DFT results

Within PBE0-D3(BJ)//ωB97X-D3(BJ), the gas-phase dissociative electron attachment e⁻ + Cu(acac)(py) → Cu(py)⁻ (as loosely held pieces) + acac (acac: acetylacetonato, py: pyridine) (remark: not checked against measurements) is found to have a thermochemical onset at 0 K of 3.15 eV.

Within DD-r²SCAN, W_Al in 2H-aluminum nitride (μ_tot(q = +3) = 0 μB, μ_tot(q = +2) = 1 μB) (remark: such barriers missed their lab check, and real ones can be far lower) is found to have a classical barrier to hole trapping by the defect in charge state +2, from configuration-coordinate curves of 0.42 eV and a nonradiative hole capture barrier in the Marcus approximation, charge state +2 before capture of 0.40 eV.

Cleavage on the (10-10) plane of LiNbO3 [R3c] (LiNbO3-type structure, a corrugated cut whose sides interlock by 0.24 Å, with O outermost on one side and Li and O on the other) was studied in r2SCAN, where its cleavage stress σ at an opening of 1.05 Å (unrelaxed) equals 27.9 GPa, its cleavage stress σ at an opening of 1.4 Å (unrelaxed) equals 19.8 GPa, its cleavage stress σ at an opening of 1.9 Å (unrelaxed) equals 10.9 GPa, its cleavage stress σ at an opening of 2.6 Å (unrelaxed) equals 4.42 GPa and its cleavage stress σ at an opening of 3.6 Å (unrelaxed) equals 1.15 GPa.

Within HSE06 on r²SCAN geometries, Cd-doped BP (F-43m, 6.25% of B sites substituted, 2.7×10²¹ cm⁻³) (neutral dopants on a regular lattice, r2SCAN cell of the dopant-free crystal, SOC off) (remark: not checked against measurements; its carriers are neither clearly free nor bound; the valence band edge is ill-defined) is found to have a computed mean height above the valence band edge of the impurity band in the forbidden gap of 0.26 eV, a computed low-energy edge of the impurity band in the forbidden gap, measured from the VB top of -0.19 eV, a computed top of the impurity band in the band gap, measured from the valence band maximum of 0.82 eV, a fractional occupancy f of the in-gap impurity band of 57 %, a projection of the in-gap impurity band onto the Cd atom of 15 % and a degree of localisation of the in-gap impurity band on the atoms neighbouring Cd of 34 %.

the aqueous cleavage of the Si-O bond of Si(C(CH3)3)(OH)2-OSiH3 (a cluster model of a low-k film or a silane's monolayer) by HF with H3O⁺ (3 further explicit waters, etchant at 1 mol/L, its parts already together, an alternative to the lowest path found, associative path) was studied in PBE0-D3(BJ)/SMD//B3LYP-D4 (remark: this method missed its lab check), where its ΔG‡ at 25 °C (maximum rise in G from the reactants or any prior minimum) equals 79.0 kJ mol⁻¹.

Within optB88-vdW//rev-vdW-DF2, HCOOH* → CHOH* + O* on Rh(111) at a MeCp precoverage of 1.9 nm⁻² (A = 1.57 nm²) (remark: the same calculation in rev-vdW-DF2 missed its lab check on clean surfaces' barriers; the clean surface's cell may differ in width) is found to have an ETS(covered) − ETS(clean), both relative to the gas phase of -0.04 eV.

Within LAK ΔSCF on r²SCAN geometries, an O atom (bonded to 3 Hf at 2.03 to 2.29 Å; 3.3 Å from the defect's centre; 4.4 Å into the amorphous HfO2 from the electrode's outer plane) at interstitial O (1.8 Å into the amorphous HfO2 from the electrode's outer plane) in a stack of Ti3AlC(001)/a-HfO2/Ti3AlC(001) stack (remark: atoms' shifts narrowly missed their lab check; one small model of the interface; the stack's own moments are left out; the shift's zero is unsure by a few tenths of an eV) is found to have an O 1s core-level shift relative to the mean binding energy 3 to 5.5 Å from the metal in defect-free amorphous HfO2 of 0.29 eV.

The reaction O-SiH3* + HCOOH → O-SiH2(O2CH)* + H2 (co-reactant's ligand exchange; following O-H* + SiH3(NiPr2) → O-SiH3* + HNiPr2; the grafted Si is bonded to one O of the surface) on OH-terminated α-cristobalite SiO2(101) with 4.9 OH nm⁻² as single silanols (simulation cell of area 1.63 nm²) was studied in transition-state theory on r²SCAN+rVV10 (remark: this method missed its lab check on barriers), where its log10 of the gas-surface reaction rate per available site (s⁻¹) at a reactant partial pressure of 1 Torr and 100 °C equals -5.1, its log10 of the gas-surface reaction rate per available site (s⁻¹) at a reactant partial pressure of 1 Torr and 200 °C equals -4.1, its log10 of the gas-surface reaction rate per available site (s⁻¹) at a reactant partial pressure of 1 Torr and 300 °C equals -3.3, its log10 of the gas-surface reaction rate per available site (s⁻¹) at a reactant partial pressure of 1 Torr and 400 °C equals -2.8, its common logarithm of the rate coefficient in s⁻¹ for reaction from the adsorbed state at T = 100 °C equals -3.5 and its common logarithm of the rate coefficient in s⁻¹ for reaction from the adsorbed state at T = 200 °C equals -0.4.

C on O's site next to Ca on Hf's site in monoclinic HfO2 [P21/c] (charge -1, spin 1/2, on the O site with 3 Hf at a mean 2.08 Å, about C1 symmetry, nucleus: O with 3 Hf at 2.04 to 2.14 Å, 2.72 Å from the atom with the most spin) was studied in HSE06, where its ¹⁷O A-tensor eigenvalue of smallest magnitude equals -5.32 MHz, its intermediate-magnitude principal value of the ¹⁷O hyperfine tensor equals -5.69 MHz, its oxygen-17 hyperfine interaction tensor eigenvalue farthest from zero equals -17.9 MHz and its core contribution to the ¹⁷O Fermi contact term equals 3.17 MHz.

Within HSE06-D3(BJ)//r²SCAN+rVV10, the etch step (*GeH)(*Si)2Si(OH) + HF(g) → (*GeH)(*Si)SiF(OH) + *SiH (HF breaking the Si-Si back bond) on Si0.5Ge0.5(100), with OH on each dimer's Si and H on its Ge, on alternate sides of the row (at a site where one Si atom starts bonded to O at 1.66, Si at 2.35, Si at 2.37, Ge at 2.47 Å, 1.22 nm² cell) (remark: not checked against measurements; one random arrangement of the alloy) is found to have a reactant adsorption energy before reaction (negative means binding) of -0.63 eV and a reaction energy with the separated reactants as the zero of energy of -0.82 eV.

an isolated Pd adatom at a close-packed step edge of Cu(100) was studied in transition-state theory on RPBE with r²SCAN+rVV10's prefactor (remark: the same calculation in r2SCAN+rVV10 missed its lab check on barriers), where its single-path hop rate of a step-attached adatom along the step foot at 25 °C equals 1e+07 s⁻¹, its single-path hop rate of a step-attached adatom along the step foot at 100 °C equals 1.3e+08 s⁻¹, its single-path hop rate of a step-attached adatom along the step foot at 250 °C equals 2.3e+09 s⁻¹ and its single-path hop rate of a step-attached adatom along the step foot at 400 °C equals 1.1e+10 s⁻¹.

Within r2SCAN, V_N near the Si3N4/Al0.25Ga0.75N interface on the polar faces of Al0.25Ga0.75N (5.5 Å deep in a-Si3N4 beyond interface no. 1 (metal-polar Al0.25Ga0.75N(0001)), site bound to 3 Si) (remark: one site in one model; the defect moves or rebonds away from this site; the same calculation in HSE06 missed its lab check) is found to have a (+1/-1) charge transition level above the VBM of Al0.25Ga0.75N of 1.99 eV.

Within transition-state theory with Eckart tunneling on PBE0-D3(BJ)//ωB97X-D3(BJ), the reaction of HfF4 with PH3 to form Hf(PH2)F3 and HF in the gas phase (remark: the same calculation in ωB97M-V missed its lab check on rates) is found to have a log10 of the high-pressure-limit rate constant (cm³ molecule⁻¹ s⁻¹) at 100 °C of -31.0, a log10 of the high-pressure-limit rate constant (cm³ molecule⁻¹ s⁻¹) at 200 °C of -27.1, a log10 of the high-pressure-limit rate constant (cm³ molecule⁻¹ s⁻¹) at 300 °C of -24.6 and a log10 of the high-pressure-limit rate constant (cm³ molecule⁻¹ s⁻¹) at 400 °C of -22.7.

Within HSEsol, As on N's site next to Li on Ga's site in wurtzite GaN [P63mc] (in its lowest form at each charge) (remark: not checked against measurements) is found to have a lowest principal elastic dipole moment at charge -2 and EF = Ev (positive sign: defect expands the lattice) of 19.1 eV, a second-largest principal value of the elastic dipole tensor Pij at q = -2 with the Fermi level at the valence band edge (positive sign for expansion) of 19.1 eV and a highest principal component of the elastic dipole tensor, P_max (charge state -2, Fermi level at the valence band maximum, positive for expansion of the host) of 22.4 eV.

Within DD-PBE0 on HSE06 geometries, Au on Si's site next to Bi on Si's site in diamond cubic Si [Fd-3m] (charge +1, spin 3/2, about C3v symmetry, nucleus: Si with 4 Si at 2.35 to 2.36 Å, 5.69 Å from the atom with the most spin, mean of 3 alike) (remark: the ground state is unsure; the isotropic part lacks core polarization) is found to have an isotropic hyperfine interaction with the ²⁹Si nucleus of -6.21 MHz and a ²⁹Si anisotropic hyperfine parameter b (with A∥ = a + 2b) of -1.76 MHz.

Interstitial Mn in α-Ga2O3 [R-3c] was studied in HSE06 (remark: a lower state may be missing; less sure for a partly filled d or f shell; the host's gap may be too narrow; this method missed its lab check), where its ε(3+/4+) − Ev equals 1.73 eV, its Ec − ε(3+/4+) equals 2.90 eV, its ε(2+/3+) − Ev equals 2.69 eV, its Ec − ε(2+/3+) equals 1.95 eV, its ε(+/2+) − Ev equals 4.24 eV and its Ec − ε(+/2+) equals 0.40 eV.

Within r2SCAN, Au on B's site at the As core of the 90° Shockley partial in BAs [F-43m] (Burgers vector 1/6⟨112⟩, line along ⟨110⟩, glide plane (111), core structure: glide set, with the double-period reconstruction, one defect per 13.5 Å of line) is found to have a nearest-neighbour distance of Au in the bulk, charge state -1 of 2.35 Å, a Löwdin partial charge of Au in the bulk for the -1 charge state of 0.70 e and a Hirshfeld μ(Au), bulk site, charge state -1 of 0.22 μ_B.

Within r2SCAN, an O atom (bonded to 1 In and 2 Ga; 1.72 Å from the defect) at an O vacancy (charge +2; the missing O was bonded to 2 In and 2 Ga; nearest metals Ga at 1.7 Å, Ga at 2.2 Å, In at 2.5 Å, In at 2.9 Å and Ga at 3.1 Å) in amorphous In-Ga oxide (In:Ga = 1:5) (remark: not checked against measurements; a learned potential made the glass; includes a lasting rearrangement of the glass; without the cell's charged background, about 0.2 eV higher per unit of positive charge; with the core hole its sign may differ) is found to have an O 1s binding energy shift in the initial-state approximation, relative to the O mean in the pristine film of 0.37 eV and an O 1s binding energy shift without final-state effects, relative to the same atom in the absence of the defect of 0.48 eV.

Within r²SCAN+rVV10 with PBEsol's Born charges and ε∞, RP-phase Sr4Ti3O10 co-doped with 2 La and 2 Na at the Sr site per 2 f.u. (lowest arrangement found, stress-free, space group Pc, the ideal Ruddlesden-Popper cell's axes a ≤ b, single domain at 0 K and fixed strain) (remark: this method missed its lab check; the Ruddlesden-Popper cell can't hold tilts that may lower it; the cell is polar, so this may be a frozen ferroelectric's response; its symmetry isn't settled; its force constants are noisier than usual) is found to have a smallest eigenvalue of the static dielectric tensor of 19.2, a middle eigenvalue of the static dielectric tensor of 91.7 and a largest principal component of the total (electronic + ionic) static dielectric tensor of 105.

SiI3N(C(CH3)(NCH(CH3)2))(CH(CH3)2)* → SiI2N(C(CH3)(NCH(CH3)2))(CH(CH3)2)* + I* on Ni/Si-terminated NiSi(010) (axes b < a < c) was studied in r²SCAN+rVV10//rev-vdW-DF2 (remark: the same calculation in rev-vdW-DF2 missed its lab check; the surface itself rearranges; a lower, chelated state may have been missed), where its barrier height from the adsorbed reactant to the transition state equals 0.15 eV.

Within HSE06 on r²SCAN geometries, an O atom (bonded to 2 Ga and 1 Zn; 2.82 Å from the defect) at an O vacancy holding one H (charge +1; as H on metal; the missing O was bonded to 1 Ga and 3 Zn; nearest metals Ga at 1.8 Å, Zn at 2.0 Å, Zn at 2.3 Å, Zn at 3.1 Å and Ga at 3.4 Å) in a-GaZnO (Ga:Zn = 1:2) (remark: such values missed their lab check; a learned potential made the glass; includes a lasting rearrangement of the glass) is found to have a nuclear quadrupole coupling constant C_Q of ¹⁷O of 4.98 MHz.

Within transition-state theory on r²SCAN+rVV10, one He atom in a-Sc2O3 (at one cell's bottleneck, in a ring of 3 Sc and 3 O atoms, centred 1.82 Å from the nearest atom of the undisturbed glass, closest contact He to Sc 1.92 Å) (remark: not checked against measurements; a learned potential made the glass; uncertain by an order of magnitude or more; a real film may be far more permeable) is found to have a decimal logarithm of the permeability P (mol m⁻¹ s⁻¹ Pa⁻¹) of that simulation cell in the dilute-gas limit at 25 °C of -43.0, a decimal logarithm of the permeability P (mol m⁻¹ s⁻¹ Pa⁻¹) of that simulation cell in the dilute-gas limit at 200 °C of -32.1 and a decimal logarithm of the permeability P (mol m⁻¹ s⁻¹ Pa⁻¹) of that simulation cell in the dilute-gas limit at 400 °C of -26.6.

An O atom (neighbours Ga at 1.83 Å (which has 4 O), Zn at 1.96 Å (4 O), Zn at 2.00 Å (4 O)) in a-GaZnO (Ga:Zn = 2:1) (sample 4, generated by quenching, no defect introduced, smeared by 1 eV, energy axis anchored to the peak position measured for ZnO) was studied in r²SCAN with a full core hole (remark: such values missed their lab check; a learned potential made the glass), where its O K-edge onset energy (σ = 0.25 Mb) equals 532.45 eV, its O K-edge XAS centroid (528–548 eV) equals 538.21 eV, its E_peak (O K-edge XAS, peak 1 of 2) equals 534.5 eV and its hν at the 2nd of 2 O K-edge absorption maxima equals 538.6 eV.

Within r²SCAN with semicore states, an O atom (bonded to 1 Ga and 3 Zn at 1.86 to 2.11 Å) in amorphous In-Ga-Zn-O (In:Ga:Zn = 1:3:6) (undefected host, quenched structure no. 8) (remark: such values missed their lab check; a learned potential made the glass) is found to have a nuclear quadrupole coupling constant C_Q of ¹⁷O of -2.25 MHz.

Zn_Zr in m-zirconia (μ_tot(q = -1) = 1 μB, μ_tot(q = -2) = 0 μB) was studied in HSE06 (remark: one charge is never the lowest (negative U)), where its mass-weighted atomic displacement between the relaxed -1 and -2 charge states equals 3.00 amu^½ Å and its largest atomic displacement between the -1 and -2 charge states equals 0.27 Å.

the reaction of W(NH2)Cl5 with NH3 to form W(NH2)2Cl4 and HCl in the gas phase was studied in PW6B95-D3(BJ)//ωB97X-D3(BJ) (remark: the same calculation in ωB97M-V missed its lab check on transition metals' reaction enthalpies), where its enthalpy change of the reaction at 298 K equals -0.9 kJ mol⁻¹.

Within r2SCAN, a Zn atom (bonded to 5 O; to 4 O without the defect; 3.97 Å from the defect) at interstitial H (charge -1; as a hydroxyl; nearest metals Zn at 2.2 Å, Zn at 2.4 Å, Ga at 2.5 Å, Ga at 3.0 Å and Ga at 3.0 Å) in a-GaZnO (Ga:Zn = 1:1) (remark: such values missed their lab check; a learned potential made the glass; metals trap two of the electrons; includes a lasting rearrangement of the glass) is found to have a nuclear quadrupole coupling constant C_Q of ⁶⁷Zn of 16.6 MHz and an EFG tensor asymmetry of 0.63.

Within r2SCAN, an O dangling bond (backed by one Ge) with added H near the interface of GeO2 on Ge(111) (5.3 Å into the amorphous GeO2 from interface 2) (remark: one site in one model; a lower structure may be missing; not checked against measurements) is found to have a H detachment energy to a free atom (electron chemical potential at the Ge valence band top, positive if bound) of 4.46 eV, an E_bind (isolated H atom reference, EF = EV + Eg/2 of Ge, > 0 if bound) of 4.32 eV and a binding energy relative to an isolated H atom with the Fermi level at the Ge conduction band minimum (positive = bound) of 4.19 eV.

Within ωB97M-V//ωB97X-D3(BJ), the gas-phase oxidative addition RhCl(CO) + SiHCl3 → RhH(SiCl3)Cl(CO) (remark: this method missed its lab check on transition metals' reaction enthalpies) is found to have an enthalpy change of the reaction at 298 K of -162.9 kJ mol⁻¹, a ΔGr at 1 bar and 100 °C of -102.6 kJ mol⁻¹, a ΔGr at 1 bar and 200 °C of -86.0 kJ mol⁻¹, a ΔGr at 1 bar and 300 °C of -69.5 kJ mol⁻¹ and a ΔGr at 1 bar and 400 °C of -53.0 kJ mol⁻¹.

A Ga atom (neighbours O at 1.80, 1.81, 1.82 and 1.91 Å; nearest metal Ga at 2.81 Å; 2.28 Å from the defect) at an O vacancy (charge +2; the missing O was bonded to 1 In and 2 Ga; nearest metals Ga at 2.3 Å, Ga at 2.4 Å, In at 2.6 Å, Zn at 2.8 Å and Ga at 3.1 Å) in amorphous In-Ga-Zn-O (In:Ga:Zn = 2:3:1) was studied in HSE06 on r²SCAN geometries (remark: such values missed their lab check; a learned potential made the glass; includes a lasting rearrangement of the glass), where its ⁷¹Ga quadrupolar coupling constant C_Q equals 19.2 MHz and its EFG tensor asymmetry equals 0.38.

GB diffusion of B in fcc Ir, Σ9 (221)[1-10] symmetric tilt boundary was studied in PBEsol (remark: the same calculation in r2SCAN missed its lab check), where its diffusion barrier of interstitial B along [1-10] equals 0.36 eV and its diffusion barrier of interstitial B along [11-4] equals 3.57 eV.

Within PBEsol on HSE06 geometries, Ir on Al's site in alpha-Al2O3 [R-3c] (charge +3, spin 3/2, about C3 symmetry, nucleus: Al with 6 O at 1.78 to 2.15 Å, 2.79 Å from the atom with the most spin) (remark: the isotropic part lacks core polarization) is found to have a ²⁷Al isotropic hyperfine coupling constant of 0.26 MHz and an axial part b of the aluminum-27 hyperfine interaction (A∥ = A_iso + 2b) of 0.71 MHz.